Calculated properties

monoclinic ZrO₂ (P2₁/c, No. 14), chlorine–nitrogen complex (Cl_O–N_O), charge +1, spin 1/2, on the O site with 3 Zr at a mean 2.09 Å and the O site with 3 Zr at a mean 2.09 Å, about C1 symmetry, nucleus: Zr with 5 O at 2.05 to 2.19 Å, 1 N at 2.23 Å and 1 Cl at 2.45 Å, 2.23 Å from the atom with the most spin by DFT-HSE06 (remark: this charge is never the stable one; the isotropic part is numerically unsure by about 3 MHz; the isotropic part lacks core polarization) → isotropic ⁹¹Zr hyperfine coupling a 10.1 MHz
ZrSiO4 (I41/amd), F on O's site, charge 0, spin 1/2, about Cs symmetry, nucleus: Zr with 7 O at 2.06 to 2.28 Å and 1 F at 2.28 Å, 3.91 Å from the atom with the most spin by DFT-HSE06 (remark: hardly checked against measurements for such a metal; this charge is never the stable one; much of the isotropic part may be the PAW potential's error; the isotropic part is numerically unsure by about 3 MHz; the orbital term is left out, and may be large; the isotropic part lacks core polarization) → isotropic ⁹¹Zr hyperfine coupling a 7.99 MHz
HfZrO₄ (Pc, No. 7), nitrogen–tungsten complex (N_O–W_Hf), polar orthorhombic phase, Hf and Zr in alternate (001) planes, charge -1, spin 1, on the O site with 2 Hf and 2 Zr at a mean 2.19 Å, about C1 symmetry, nucleus: Zr with 6 O at 2.11 to 2.33 Å and 1 N at 2.18 Å, 3.35 Å from the atom with the most spin by r2SCAN on HSE06 geometries (remark: hardly checked against measurements for such a metal; the isotropic part is numerically unsure by about 3 MHz; the isotropic part lacks core polarization; in a test radical the isotropic part was over 25% off the all-electron value) → isotropic ⁹¹Zr hyperfine coupling a -7.02 MHz
wurtzite AlN (P63mc), Zr on Al's site next to a vacancy of Al, charge 0, spin 1, about Cs symmetry, nucleus: Zr with 5 N at 1.95 to 2.57 Å, part of the defect, 4.27 Å from the atom with the most spin by DD-PBE0 on HSE06 geometries (remark: the isotropic part is numerically unsure by about 3 MHz; the isotropic part lacks core polarization) → isotropic ⁹¹Zr hyperfine coupling a 0.70 MHz